optB86b-vdW run on a bilayer of H-MoSTe (Te-Mo-S from the bottom) on MoSe2 midway between AbA BcB and AbA CaC stacking, sites lettered from the bottom, anions in capitals, strained to a common lattice (remark: not checked against measurements) finished: electrostatic potential offset between vacuum plateaus (top minus bottom) = -1321.4 mV
HSE06-D3(BJ) on r2SCAN+rVV10 geometries run on a bilayer of HfSSe (Se-Hf-S from the bottom) on GaSe in AbbA BaC stacking, sites lettered from the bottom, anions in capitals, strained to a common lattice (remark: not checked against measurements) finished: electrostatic potential offset between vacuum plateaus (top minus bottom) = 69.7 mV
optB86b-vdW run on a bilayer of ZrSSe (Se-Zr-S from the bottom) on PtSe2 in AbC CbA stacking, sites lettered from the bottom, anions in capitals, strained to a common lattice (remark: not checked against measurements) finished: electrostatic potential offset between vacuum plateaus (top minus bottom) = -152.2 mV
HSE06-D3(BJ) on r2SCAN+rVV10 geometries run on bilayer van der Waals heterostructure of MgBr2 on GaSe in the antiparallel AbbA BaC configuration, stacking listed bottom to top, anions in uppercase, layers strained to a common in-plane lattice constant (remark: not checked against measurements) finished: electrostatic potential offset between vacuum plateaus (top minus bottom) = 83.4 mV
rev-vdW-DF2 run on bilayer of GaSe-type Ga2SSe (Se-Ga-Ga-S from the bottom) on PtSe2 in AbC AbbA stacking, stacking listed bottom to top, anions in uppercase, layers strained to a common in-plane lattice constant (remark: not checked against measurements) finished: electrostatic potential offset between vacuum plateaus (top minus bottom) = -41.5 mV, interlayer shear mode (SM) frequency for rigid layers = 15.9 cm⁻¹, LB mode frequency (rigid-layer approximation) = 23.8 cm⁻¹
optB86b-vdW run on bilayer of PtSSe (S-Pt-Se from the bottom) in AbC BcA stacking, anion positions in capital letters, lowest atomic plane first (remark: not checked against measurements) finished: electrostatic potential offset between vacuum plateaus (top minus bottom) = 1220.1 mV, interlayer shear mode (SM) frequency for rigid layers = 12.7 cm⁻¹, LB mode frequency (rigid-layer approximation) = 28.3 cm⁻¹
optB86b-vdW run on monolayer HfSSe on monolayer SnS2, S-Hf-Se from the bottom, in the stacking halfway between AbC AcB and AbC BaC, stacking listed bottom to top, anions in uppercase, layers strained to a common in-plane lattice constant (remark: not checked against measurements) finished: electrostatic potential offset between vacuum plateaus (top minus bottom) = 11.7 mV
optB86b-vdW run on bilayer of BiTeCl (Te-Bi-Cl from the bottom) in AbC CaB stacking, anion positions in capital letters, lowest atomic plane first (remark: not checked against measurements) finished: electrostatic potential offset between vacuum plateaus (top minus bottom) = -2017.8 mV
rev-vdW-DF2 in Quantum ESPRESSO on VASP's geometries run on bilayer of H-WSTe (Te-W-S from the bottom) on H-WSTe (S-W-Te from the bottom) in AbA BcB stacking, anion positions in capital letters, lowest atomic plane first (remark: not checked against measurements; a Janus layer's step is sensitive to this code's pseudopotentials) finished: electrostatic potential offset between vacuum plateaus (top minus bottom) = -17.1 mV
rev-vdW-DF2 run on parallel bilayer of GaSe-type AlSe on SnS2 in AbC CaaC stacking, stacking listed bottom to top, anions in uppercase, layers strained to a common in-plane lattice constant (remark: not checked against measurements) finished: electrostatic potential offset between vacuum plateaus (top minus bottom) = 37.1 mV
rev-vdW-DF2 run on parallel bilayer of H-WTe2 on PtS2 in AbC BcB stacking, stacking listed bottom to top, anions in uppercase, layers strained to a common in-plane lattice constant (remark: not checked against measurements) finished: electrostatic potential offset between vacuum plateaus (top minus bottom) = 382.0 mV, interlayer shear mode (SM) frequency for rigid layers = 16.5 cm⁻¹, LB mode frequency (rigid-layer approximation) = 28.0 cm⁻¹
HSE06-D3(BJ) on r2SCAN+rVV10 geometries run on antiparallel bilayer of GaSe-type AlSe on GaSe in AbbA CbbC stacking, stacking listed bottom to top, anions in uppercase, layers strained to a common in-plane lattice constant (remark: not checked against measurements) finished: electrostatic potential offset between vacuum plateaus (top minus bottom) = 33.1 mV
optB86b-vdW run on a bilayer of PtSSe (S-Pt-Se from the bottom) on HfS2 in AbC BcA stacking, sites lettered from the bottom, anions in capitals, strained to a common lattice (remark: not checked against measurements) finished: electrostatic potential offset between vacuum plateaus (top minus bottom) = 676.0 mV, interlayer shear mode (SM) frequency for rigid layers = 12.3 cm⁻¹, LB mode frequency (rigid-layer approximation) = 29.1 cm⁻¹
HSE06-D3(BJ) on r2SCAN+rVV10 geometries run on SnSSe/GaSe van der Waals bilayer in AbbA BaC stacking, upper SnSSe layer with Se facing GaSe, S facing vacuum and Sn in between, stacking listed bottom to top, anions in uppercase, layers strained to a common in-plane lattice constant (remark: not checked against measurements) finished: electrostatic potential offset between vacuum plateaus (top minus bottom) = -355.0 mV